Calculated properties

r²SCAN run on zinc-blende ZnSe [F-43m, cubic], Er at the Zn position finished: QTAIM charge of the Er atom with the defect in the +1 charge state = 1.86 e